DFT results

PET-OMat-S (machine-learned potential) predicts that Y4Ir2AgAuC2 (space group I4/mmm) has an E$_{form}$ of -0.67 eV/atom. DFT (LDA) predicts that PtPdCu2 (space group Fm-3m) has an electronic DOS in a window of about ±0.2 eV centered on the Fermi energy of 1.239 states/eV per atom and an average electron speed at the Fermi level of 2.322 10⁵ m/s. DFT-r2SCAN predicts that O$_8$Si$_3$W (space group Immm) (remark: without LO-TO splitting) has a highest phonon wavenumber at q = 0 (without LO–TO splitting) of 943 1/cm. mBEEF gives GaLa$_3$Mg$_2$ (space group P-3m1) (at the lattice parameters of La$_3$In$_2$Ga) an electronic DOS in a window of about ±0.2 eV centered on the Fermi energy of 0.955 states/eV per atom. rev-vdW-DF2 predicts that Nb$_2$Ta (space group C2/m) (ε_[100] = +1.5%, uniaxial) has a V/N of 17.9 Å^3/atom. PET-OMAD-S+D3(BJ) (machine-learned potential) gives ordered Sn$_{0.5}$Ge$_{0.5}$Se$_2$ (space group C2/m) (-0.75% (100) biaxial strain) (remark: doubtful: it relaxed to a cell whose proportions differ from the given one's by over 8%) a total energy per atom referenced to zero strain of 0.790 meV atom⁻¹ and an average in-plane normal stress (+ tensile, − compressive) of -0.718 GPa. DFT (LDA) predicts that ordered BeSe$_{0.25}$Te$_{0.75}$ (space group P-4m2) has a V/N of 20.1 Å^3/atom. DFT-PBEsol predicts that H$_2$HfTe (space group R3m) (remark: without LO-TO splitting) has a highest phonon wavenumber at q = 0 (without LO–TO splitting) of 1306 1/cm. DD-RSH-CAM gives Cl$_6$CsLi$_2$Rh (space group R-3) a calculated electronic band gap of 6.44 eV. DFT-PBEsol predicts that GaNbNi$_2$ (space group P4/mmm) has a ρ × λ (directional average) of 7.298 10⁻¹⁶ Ω m², a resistivity–mean free path product in the basal plane of 6.282 10⁻¹⁶ Ω m², a ρλ product along [001] of 10.79 10⁻¹⁶ Ω m², a Hill-averaged Poisson ratio of 0.331, a longitudinal acoustic velocity (polycrystalline average) of 5.721 km/s and a polycrystalline transverse sound velocity of 2.874 km/s. DFT-r2SCAN predicts that AgBaFSe (space group P4/nmm) (ε_[100] = +2%, uniaxial) has a total energy per atom referenced to zero strain of 1.923 meV atom⁻¹ and a σ$_{uniaxial}$ (tensile > 0) of 1.369 GPa. DFT-HSE06 predicts that Cd$_2$HgS$_2$SnTe$_2$ (space group Cm) has a calculated electronic band gap of 0.00 eV. DFT-r2SCAN gives ordered AlAs$_{0.4}$Sb$_{0.6}$ (space group I-4m2) (-1% (001) biaxial strain) a V/N of 26.5 Å^3/atom. DFT-HSE06 gives K$_2$NiO$_2$Sr$_2$Te$_2$ (space group I4/mmm) (remark: not the ground state) a largest atomic spin magnetic moment of 1.751 Bohr magnetons. MS1 predicts that AsO$_6$PSc$_2$ (space group R3m) has an E$_{form}$ of -2.59 eV/atom. DFT (LDA) gives AgHg2InSe4 (space group I-42m) (-3% biaxial strain in the (001) plane) a total energy per atom referenced to zero strain of 6.836 meV atom⁻¹ and an average in-plane normal stress (+ tensile, − compressive) of -1.330 GPa. DFT-r2SCAN gives Ag$_2$As$_3$CuSr$_3$ (space group R32) a unit-cell parameter a of 7.617 Å, a c-axis length of 13.10 Å, a crystallographic density D$_x$ of 5.804 g/cm³, an average nearest-neighbour interatomic distance of 2.744 Å, a shortest center-to-vertex distance in the As coordination polyhedron of 2.406 Å and a first-shell As bond distance (max.) of 2.608 Å. DFT-r2SCAN predicts that NaCa2InCl6 (space group R3) has a V/N of 28.4 Å^3/atom. OFR2 gives Ru$_2$V (space group Immm) (-0.8% (100) biaxial strain) a calculated electronic band gap of 0.00 eV. DFT-PBEsol predicts that LaNiP$_2$Ru (space group I-4m2) (remark: without LO-TO splitting) has a highest phonon wavenumber at q = 0 (without LO–TO splitting) of 381 1/cm. DFT-PBEsol predicts that Li2ZnCl2Br2 (space group Cmmm) has a Voigt–Reuss–Hill shear modulus of 14.46 GPa, a VRH Young's modulus of 36.78 GPa, a Hill-averaged Poisson ratio of 0.272, a longitudinal acoustic velocity (polycrystalline average) of 3.571 km/s and a polycrystalline transverse sound velocity of 1.999 km/s. DFT-HSE06 gives Ge$_2$Si$_3$Sn (space group I-4m2) a calculated electronic band gap of 0.75 eV. DFT-PBEsol gives Mg$_2$O$_3$Zn (space group Immm) a V/N of 10.5 Å^3/atom. DFT-r2SCAN gives BaBTe3 (space group P1) a directionally averaged hole effective mass (harmonic mean) of 1.144 m_e, a Voigt–Reuss–Hill shear modulus of 7.41 GPa, a VRH Young's modulus of 19.59 GPa, a Hill-averaged Poisson ratio of 0.322 and a longitudinal acoustic velocity (polycrystalline average) of 2.419 km/s.